{"compound": "interstitial H near the interface of HfO2/SiO2 on Si(110)", "system": "0.1 Å into the Si from interface 1, the upper (110) face of Si against SiO2, bonded to 1 O at charge +1, bonded to 1 Si at charge -1", "method": "DFT (r2SCAN)", "remark": "one site in one model; shallow levels aren't counted; its depth differs with its charge", "preferred charge state for a Fermi level at the Si valence-band edge [e]": 1, "stable charge state at the Si CBM [e]": -1}
{"compound": "N on Si's site near the interface of nitrided SiO2 on Si(001)", "system": "4.2 Å on the silicon side of interface no. 1", "method": "DFT (r2SCAN)", "remark": "one site in one model; shallow levels aren't counted", "preferred charge state for a Fermi level at the Si valence-band edge [e]": 0.00, "stable charge state at the Si CBM [e]": -1}
{"compound": "H_i close to the Si(001)–Al₂O₃ boundary", "system": "0.1 Å into the Si from interface 1, the upper (001) face of Si against Al2O3, bonded to 1 O at charge +1, bonded to 1 Si at charge -1", "method": "DFT (r2SCAN)", "remark": "one site in one model; shallow levels aren't counted", "preferred charge state for a Fermi level at the Si valence-band edge [e]": 1, "stable charge state at the Si CBM [e]": -1}
{"compound": "carbon substituting for silicon with added hydrogen close to the interface between HfO₂ and Si(001)", "system": "d = 3.2 Å into Si, interface 1: upper Si(001)/HfO₂", "method": "hybrid DFT (HSE06)", "remark": "one site in one model; shallow levels aren't counted; the passivant doesn't stay bonded at the defect; its depth differs with its charge", "preferred charge state for a Fermi level at the Si valence-band edge [e]": 1, "stable charge state at the Si CBM [e]": -1}
{"compound": "V_Si near the Si₄O₅N₂/Si(001) interface", "system": "3.4 Å from interface 1 into the Si, bonded to 4 Si atoms", "method": "hybrid DFT (HSE06)", "remark": "one site in one model; shallow levels aren't counted; a nearby site is lower; a lower state of another sort isn't counted; a broken-symmetry spin state", "preferred charge state for a Fermi level at the Si valence-band edge [e]": 1, "stable charge state at the Si CBM [e]": -1}